We ran r2SCAN ΔSCF on r2SCAN+rVV10 geometries on a C atom (in a molecule with no bond to the surface; bonded to 3 F and C; one of 2 alike) of intact adsorbed hexafluoroacetylacetone (enol) on hydroxylated α-cristobalite SiO₂(101) (single silanols, 4.9 OH/nm²) (coverage 0.61 per nm²) (remark: not checked against measurements) and found that its core-level C 1s binding-energy shift (relative to C bonded to 3 F and C in gaseous Hhfac, 1.32, 1.34, 1.35 and 1.54 Å from its heavy neighbours) is 0.02 eV, its initial-state part of the C 1s shift (relative to C bonded to 3 F and C in gaseous Hhfac, 1.32, 1.34, 1.35 and 1.54 Å from its heavy neighbours) is 0.62 eV and its final-state (screening) part of the C 1s shift (relative to C bonded to 3 F and C in gaseous Hhfac, 1.32, 1.34, 1.35 and 1.54 Å from its heavy neighbours) is -0.60 eV.